| formula | space group | method | remark | mixing energy relative to In2LuAlS6 and In2LuAlSe6 in the R3 structure [meV per atom] |
|---|---|---|---|---|
| In2LuAlSe5S | P1 | LDA | doubtful: it includes the strain energy of another functional's geometry | 0.495 |